Calculated properties

With mBJ, we obtain for GaZnON (Pmc2₁) a calculated minimum direct gap minus fundamental gap with the modified Becke–Johnson potential of 0.02 eV.

With mBJ, we obtain for stannite SnHgCu₂Te₄ a calculated minimum direct gap minus fundamental gap with the modified Becke–Johnson potential of 0.08 eV.